Calculated properties

compound  system  theory  remark  most positive stable charge state [e]
paratellurite (tellurium dioxide)  interstitial Pd atom (Pd_i)  HSE06 hybrid DFT  a lower state may be missing; a charge may not be stable; a further charge may be stable; this method missed its lab check  4